- NaCl-type InTe, (311) slab: DFT (PBE) work function 4.4 eV